DFT results

one Y atom on free-standing graphene with a trivacancy (at the transition state for passing through) was studied in r²SCAN+rVV10 (remark: the spin state depends on the k-mesh), where its local magnetic moment on the Y atom from Hirshfeld partitioning equals 0.06 μB and its net spin moment equals 1 μB.